GeS$_{2}$ (Ibam, #72), same cell size and shape as SiS$_{2}$ | rVV10 (remark: without LO-TO splitting) | highest zone-center phonon frequency 438 cm⁻¹
Zn2Cd3S3Se2 (R3m) | GGA-PBEsol (remark: without LO-TO splitting) | highest zone-center phonon frequency 317 cm⁻¹
TaAu6Al (P4/mmm) | GGA-PBEsol (remark: without LO-TO splitting) | highest zone-center phonon frequency 249 cm⁻¹
HfTiBS (P-3m1) | MACE-MPA-0 (machine-learned potential) (remark: without LO-TO splitting) | highest zone-center phonon frequency 488 cm⁻¹